Computed values

r2SCAN+U gives Pb2Pu2O7 (space group No. 8) a nearest neighbours (Pu–O) of 2.08 Å and a nearest neighbours (Pb–O) of 2.24 Å.